Computed values

Within GGA-PBEsol, NaCu₂AsSe₄ in P4̄2m (on the lattice of AgCu2AsSe4) is found to have a theoretical E_gap of 0.00 eV. Ni₃Fe₂Co₃ in Pm was studied in MEAM (force field), where its atomic volume equals 11.3 Å³ per atom.